Computed values

Compound	Space group	Case	Method	Remark	Vacancy–solute binding energy, positive for attraction [eV]
Ni₂Al₃	P3̄m1, no. 164	vacancy-assisted Mg migration, on the Al sublattice, in a pair with one Al vacancy	PBEsol on r2SCAN geometries	not checked against measurements; the host rearranges differently round the pair and the lone vacancy; in the lowest pair an atom of Ni has filled the Al vacancy and left its own site empty	0.43
NiSi₂	Fm3̄m, no. 225	vacancy-assisted Ca migration, on the Si sublattice, in a pair with one Si vacancy	DFT (r2SCAN)	not checked against measurements	1.31
HfN	Fm3̄m, no. 225	vacancy-assisted Bi migration, on the Hf sublattice, in a pair with one Hf vacancy	DFT (r2SCAN)	not checked against measurements	0.33
RhAl	Pm3̄m, no. 221	vacancy-assisted Sn migration, on the Al sublattice, in a pair with one Al vacancy	RPBE on r2SCAN geometries	not checked against measurements	0.40
Ni3Si	Pm-3m	Cr migration by the vacancy mechanism, on Ni's site, paired with a vacancy of Ni	DFT (r2SCAN)	not checked against measurements	0.02
IrAl	Pm-3m	Na migration by the vacancy mechanism, on Ir's site, paired with a vacancy of Ir	DFT (r2SCAN)	not checked against measurements; the ideal crystal is unstable in this method	-0.07
Ru₂Al₃	I4/mmm, no. 139	vacancy-assisted Ni migration, on the Ru sublattice, in a pair with one Ru vacancy	optB86b-vdW on r2SCAN geometries	not checked against measurements	0.23
Ti₂AlC	P6₃/mmc, no. 194	vacancy-assisted Pd migration, on the Al sublattice, in a pair with one Al vacancy	optB86b-vdW on r2SCAN geometries	not checked against measurements	0.15
MoSi₂	I4/mmm, no. 139	vacancy-assisted Os migration, on the Mo sublattice, in a pair with one Mo vacancy	DFT (r2SCAN)	not checked against measurements; may not be converged with the cell's size	0.26
ScAl	Pm3̄m, no. 221	vacancy-assisted Mn migration, on the Al sublattice, in a pair with one Al vacancy	PBEsol on r2SCAN geometries	not checked against measurements	-0.02
OsAl	Pm3̄m, no. 221	vacancy-assisted Pd migration, on the Al sublattice, in a pair with one Al vacancy	PBEsol on r2SCAN geometries	not checked against measurements; a lower, disordered structure isn't counted; in the lowest pair an atom of Os has filled the Al vacancy and left its own site empty	0.47
ZrSi₂	Cmcm, no. 63	vacancy-assisted Y migration, on Zr's site, paired with a Zr vacancy, axes c < a < b	RPBE on r2SCAN geometries	not checked against measurements	-0.02
Mo₃Al	Pm3̄n, no. 223	vacancy-assisted Li migration, on the Mo sublattice, in a pair with one Mo vacancy	RPBE on r2SCAN geometries	not checked against measurements	0.71
RuSi	Pm-3m	Cd migration by the vacancy mechanism, on Ru's site, paired with a vacancy of Ru	RPBE on r2SCAN geometries	not checked against measurements; may not be converged with the cell's size	0.29
NbC	Fm-3m	Ga migration by the vacancy mechanism, on C's site, paired with a vacancy of C	RPBE on r2SCAN geometries	not checked against measurements; the ideal crystal is unstable in this method	-0.02
Ta2AlC	P63/mmc	Mg migration by the vacancy mechanism, on Al's site, paired with a vacancy of Al	RPBE on r2SCAN geometries	not checked against measurements	-0.05